Formula  Symmetry  Functional  Result  experimental value
YAB (YAl3(BO3)4)  R32  r²SCAN  density 3.74 g/cm3; E_compound − E_competing phases -19 meV per atom; E_coh 6.77 eV/atom  density 3.7 g/cm³
tetragonal Au₂AlBO₄  I4̄  r²SCAN  density 9.28 g/cm3; E_compound − E_competing phases 366 meV per atom; E_coh 5.01 eV/atom; total density of states (TDOS) at EF 0.10 per eV per atom  -
CuAu-ordered Ga₂AsP  -  r²SCAN  density 4.75 g/cm3; E_compound − E_competing phases 8 meV per atom; E_coh 3.47 eV/atom  -
Tm7Ta8VC16  P-1  GGA-PBEsol  density 12.29 g/cm3; E_compound − E_competing phases 40 meV per atom; total density of states (TDOS) at EF 0.23 per eV per atom  -
monoclinic Ti₃Ta₂C₄  C2/m  GGA-PBEsol  density 8.95 g/cm3; E_compound − E_competing phases 1 meV per atom; total density of states (TDOS) at EF 0.27 per eV per atom  -
hexagonal IrB₃  P6₃/mmc  r²SCAN  density 10.93 g/cm3; E_compound − E_competing phases 110 meV per atom; E_coh 6.45 eV/atom; total density of states (TDOS) at EF 0.41 per eV per atom  -
rhombohedral PbInTe₂  R3̄m  r2SCAN+rVV10  density 7.53 g/cm3; E_compound − E_competing phases 59 meV per atom; E_coh 3.07 eV/atom; total density of states (TDOS) at EF 0.43 per eV per atom  -
Y8CN3  R-3m  r2SCAN+rVV10  density 4.95 g/cm3; E_compound − E_competing phases 52 meV per atom; E_coh 5.81 eV/atom; total density of states (TDOS) at EF 0.51 per eV per atom  -
monoclinic Hg₂CdTe₂S  Cc  r2SCAN+rVV10  density 7.10 g/cm3; E_compound − E_competing phases 58 meV per atom; E_coh 2.13 eV/atom  -
Sc4SiS2  Cmcm  r²SCAN  density 3.35 g/cm3; E_compound − E_competing phases 35 meV per atom; E_coh 5.30 eV/atom; total density of states (TDOS) at EF 0.66 per eV per atom  -
orthorhombic K₂NaGaP₂  Ibam  r2SCAN+rVV10  density 2.59 g/cm3; E_compound − E_competing phases -50 meV per atom; E_coh 2.79 eV/atom  density 2.521 g/cm³ (orthorhombic, X-ray density)
orthorhombic Sc₂HfSe₄  Cmmm  r²SCAN  density 6.17 g/cm3; E_compound − E_competing phases 21 meV per atom; E_coh 5.28 eV/atom; total density of states (TDOS) at EF 0.47 per eV per atom  -
tetragonal BaCu₂O₂  I4₁/amd  r2SCAN+rVV10  density 6.08 g/cm3; E_compound − E_competing phases 6 meV per atom; E_coh 4.74 eV/atom  -
tetragonal NiRh₁₈Zn₁₀B₈  P4/mbm  r²SCAN  density 9.87 g/cm3; E_compound − E_competing phases 26 meV per atom; E_coh 4.95 eV/atom; total density of states (TDOS) at EF 0.28 per eV per atom  -
triclinic Cu₇Cr₈SnO₃₂  P1̄  r2SCAN+U  density 4.21 g/cm3; E_compound − E_competing phases 27 meV per atom; total density of states (TDOS) at EF 0.12 per eV per atom  -
double perovskite Y₂CoMnO₆  -  r²SCAN  density 5.92 g/cm3; E_compound − E_competing phases -8 meV per atom; E_coh 6.18 eV/atom  -
orthorhombic HfTiGe₄  Amm2  r²SCAN  density 8.44 g/cm3; E_compound − E_competing phases 52 meV per atom; E_coh 4.86 eV/atom; total density of states (TDOS) at EF 0.27 per eV per atom  -
hexagonal La₂₃CoAl₇₂  P6̄m2  r²SCAN  density 4.07 g/cm3; E_compound − E_competing phases 54 meV per atom; E_coh 4.11 eV/atom; total density of states (TDOS) at EF 0.35 per eV per atom  -
In4GeBi2Te  I-42m  r2SCAN+rVV10  density 6.38 g/cm3; E_compound − E_competing phases 15 meV per atom; E_coh 2.88 eV/atom; total density of states (TDOS) at EF 0.00 per eV per atom  -
trigonal CaRe₂O₈  P3̄m1  r2SCAN+rVV10  density 5.29 g/cm3; E_compound − E_competing phases -132 meV per atom; E_coh 5.89 eV/atom  CaRe2O8 (phase not stated): density 4.94 g/cm³
Ba2CrTaO6  P63/mmc  r²SCAN  density 7.45 g/cm3; E_compound − E_competing phases -71 meV per atom; E_coh 6.38 eV/atom  -
tetragonal Cu₃₂MgHg₁₅O₆₄  I4̄  GGA-PBEsol  density 8.28 g/cm3; E_compound − E_competing phases 6 meV per atom  -
tetragonal YPt₂Al₂  I4/mmm  r²SCAN  density 9.60 g/cm3; E_compound − E_competing phases 4 meV per atom; E_coh 5.75 eV/atom; total density of states (TDOS) at EF 0.50 per eV per atom  -
orthorhombic In₂AlN₃  Imm2  r2SCAN+rVV10  density 6.10 g/cm3; E_compound − E_competing phases 49 meV per atom; E_coh 4.51 eV/atom  -
monoclinic Gd₇YGa₈O₂₄  Cm  r²SCAN  density 7.91 g/cm3; E_compound − E_competing phases 26 meV per atom; E_coh 6.02 eV/atom  -
rhombohedral Ca₈Pt₇VF₄₈  R3̄  r2SCAN0  density 4.61 g/cm3; E_compound − E_competing phases 0 meV per atom  -
rhombohedral ZrTiC₂  R3̄m  GGA-PBEsol  density 5.98 g/cm3; E_compound − E_competing phases 61 meV per atom; total density of states (TDOS) at EF 0.15 per eV per atom  -
orthorhombic WMn₂B  Cmcm  r2SCAN+rVV10  density 11.77 g/cm3; E_compound − E_competing phases 56 meV per atom; E_coh 5.63 eV/atom; total density of states (TDOS) at EF 0.47 per eV per atom  -
antiperovskite Cr₃GaN  Pm3̄m  GGA-PBEsol  density 7.40 g/cm3; E_compound − E_competing phases 14 meV per atom; total density of states (TDOS) at EF 1.02 per eV per atom  -
orthorhombic TiCu₂  Cmcm  r²SCAN  density 7.38 g/cm3; E_compound − E_competing phases -9 meV per atom; E_coh 4.28 eV/atom; total density of states (TDOS) at EF 0.30 per eV per atom  -
orthorhombic Ta₂Nb  Fmmm  r²SCAN  density 13.95 g/cm3; E_compound − E_competing phases 8 meV per atom; E_coh 7.45 eV/atom; total density of states (TDOS) at EF 1.29 per eV per atom  -
monoclinic Ba₃CuGa₂  C2/c  GGA-PBEsol  density 5.39 g/cm3; E_compound − E_competing phases 21 meV per atom; total density of states (TDOS) at EF 0.69 per eV per atom  -